DFT results

crystal & case & functional & remark & C_Q(¹⁷O) [MHz] & electric field gradient asymmetry parameter \\
\hline
glassy InGaZnO$_{4}$ & O atom (bonded to 3 In; 3.65 Å from the defect) at interstitial H (charge +1; as a hydroxyl; nearest metals Zn at 2.3 Å, Zn at 2.3 Å, Zn at 2.5 Å, In at 2.6 Å and Ga at 2.9 Å) & DFT-r2SCAN & such values missed their lab check; a learned potential made the glass & 4.99 & 0.61 \\